First-principles data

At the LAK on r2SCAN geometries level, an O atom (bonded to 2 In, 1 Ga and 1 Zn; 3.36 Å from the defect) at an O vacancy (charge 0; the missing O was bonded to 2 In and 1 Zn; nearest metals In at 1.8 Å, In at 1.8 Å, Zn at 2.9 Å, Zn at 3.4 Å and Ga at 3.6 Å) in InGaZnO$_{4}$ (amorphous) (remark: such values missed their lab check; a learned potential made the glass) shows a nuclear quadrupole coupling constant C_Q of ¹⁷O of 2.38 MHz.